Au2CuMg [No. 225] by r²SCAN -> density 12.65 g/cm³, energy above competing phases 23 meV/atom, cohesive energy 3.45 eV/atom, states at Fermi level 0.27 per eV per atom
Bi4PbHg3Na2 [No. 123] by r²SCAN -> density 9.74 g/cm³, energy above competing phases 101 meV/atom, cohesive energy 1.62 eV/atom, states at Fermi level 0.37 per eV per atom
KBrF4 [No. 140] by r²SCAN+rVV10 -> density 3.18 g/cm³, energy above competing phases -73 meV/atom, cohesive energy 2.77 eV/atom
ZrRbCl5 [No. 12] by r²SCAN+rVV10 -> density 3.03 g/cm³, energy above competing phases 46 meV/atom, cohesive energy 4.15 eV/atom
Hg5Cu3Zr [No. 107] by r²SCAN+rVV10 -> density 13.48 g/cm³, cohesive energy 2.42 eV/atom, states at Fermi level 0.351 per eV per atom
AlMo2Nb [No. 131] by r²SCAN+rVV10 -> density 8.22 g/cm³, energy above competing phases 13 meV/atom, cohesive energy 5.88 eV/atom, states at Fermi level 0.53 per eV per atom
Pb2Pt3Cs2 [No. 166] by r²SCAN -> density 9.59 g/cm³, cohesive energy 3.33 eV/atom, states at Fermi level 0.733 per eV per atom
Be14UC8 [No. 164] by r²SCAN -> density 4.50 g/cm³, energy above competing phases 22 meV/atom, cohesive energy 5.46 eV/atom, states at Fermi level 0.04 per eV per atom